First-principles data

Y2Mg4C3Se (space group P-3m1) was studied in r2SCAN+rVV10, where its mean atomic volume equals 15.9 Å³/atom. RhVTe2 (space group P-3m1) was studied in r2SCAN+rVV10, where its ρ equals 8.16 g/cc, its energy relative to competing phases equals 158 meV atom⁻¹, its atomisation energy per atom equals 4.29 eV per atom and its density of states at the Fermi level equals 0.71 per eV per atom.